Crystal; System; Theory; Total magnetic moment per cell [Bohr magnetons]; Largest on-site spin moment [Bohr magnetons]
M'-yttrium tantalate; Gd at the Ta position, 1 of 4 replaced; DFT (PBEsol); 5; 6.716